Crystal	Space group	System	Theory	Remark	Result
a-WO$_{3}$	-	reaction W-O + HBr → W-Br + H-O of one molecule with one W-O bond, at one 1.69 Å bond picked as typical, with the attacked W bonded to 5 O, and the leaving O to 1 W	r2SCAN on r2SCAN+rVV10 geometries	the same calculation in r2SCAN+rVV10 missed its lab check on reaction energies; a learned potential made the glass; its cells are open ones, with large voids; the search is unsure in glasses with a metal; the attacked bond doesn't fully break	energy of the product minus that of the free molecule plus the empty glass 0.09 eV
anatase TiO2	I41/amd	Fe on Ti's site, net spin 4 μB at charge 0 and 5 μB at charge -1	DD-r2SCAN	the host also self-traps holes; such barriers missed their lab check, and real ones can be far lower	Marcus hole-capture barrier, q = -1 0.00 eV
amorphous InGaZnO4 of low density (5.24 g/cm³)	-	O atom (neighbours Ga at 1.81 Å (which has 4 O), Zn at 1.93 Å (4 O), Zn at 1.95 Å (4 O)), defect-free, quenched sample 5, 1 eV broadening, energy scale calibrated to ZnO's measured peak	r2SCAN with a full core hole	not checked against measurements; a learned potential made the glass	O K-edge XAS peak cross-section (1st of 3 peaks) 0.84 Mb; O K-edge XAS peak cross-section (peak 2 of 3) 0.95 Mb; O K-edge XANES intensity at the top of peak 3 of 3 (as a cross section) 0.92 Mb
gas-phase protolysis of the iridium hexafluoroacetylacetonate Ir(hfac)(CO)$_{2}$ by HCOOH to Ir(HCOO)(CO)$_{2}$ + enol Hhfac	-	Hhfac: hexafluoroacetylacetone (enol), hfac: hexafluoroacetylacetonate	PBE0-D3(BJ)//ωB97X-D3(BJ)	the same calculation in ωB97M-V missed its lab check on transition metals' reaction enthalpies	heat of reaction ΔH at 298 K 54.1 kJ mol⁻¹
zinc-blende gallium arsenide	-	Si at the Ga position next to Be at the Ga position, charge 0, atom: As with 1 Be at 2.34 Å, 1 Si at 2.39 Å and 2 Ga at 2.48 Å, 2.3 Å from the defect	PBEsol ΔSCF on r2SCAN geometries	such values missed their lab check; one k-point can split like atoms by about 0.3 eV	As 3d core-level shift relative to the perfect crystal 0.15 eV
(0001)-oriented wurtzite Al$_{0.67}$Sc$_{0.33}$N between shorted (111)-oriented iridium electrodes	-	8 cation planes thick, ordered alloy with zigzag chains of the rarer cation, fcc Ir strained to fit the film, abrupt single-domain model, polarized from bottom to top, with one N moved from the film's outermost layer into the electrode at the bottom interface, one per 55 Å², neutral cell, planes counted from the interface that the polarization points away from	r2SCAN+rVV10	not checked against measurements	defect-induced band shift in cation layer 1 with respect to the Fermi level -0.31 eV; defect-induced band shift in cation layer 2 with respect to the Fermi level -0.06 eV; defect-induced band shift in cation layer 3 with respect to the Fermi level 0.02 eV; defect-induced band shift in cation layer 4 with respect to the Fermi level 0.01 eV; defect-induced band shift in cation layer 5 with respect to the Fermi level 0.00 eV; defect-induced band shift in cation layer 6 with respect to the Fermi level -0.01 eV
Rh(111) (clean)	-	band of the symmetric Rh-C stretch of CH3 bonded to two Rh (one mode per cell) at the reacting site before the step Me* + H* → CH4 (earlier: CH4 dissociates at a bond to H), 1.0 nm² cell	rev-vdW-DF2	-	mean internuclear distance r of the bonds taking part in the stretch 2.157 Å
HZO	Pc	W at the Hf position next to Sr at the Hf position, an ordered alloy, in its lowest form at each charge	r²SCAN	not checked against measurements	ΔV$_{rel}$ (q = -1, E$_{F}$ = E$_{V}$) 10.6 Å³; relaxation volume at charge -1, Fermi level at the bottom of the conduction band 8.5 Å³